Simulation summary

MoC on 1.8 nm HfO2 and 0.4 nm SiO2, cap plane with 1 Sc, oxygen plane with 3 N, contact plane with 2 Re by VASP (PBE) => threshold voltage Vth 0.450 V, log10 of the gate leakage current density -2.78 A/cm², effective work function (EWF) 4.64 eV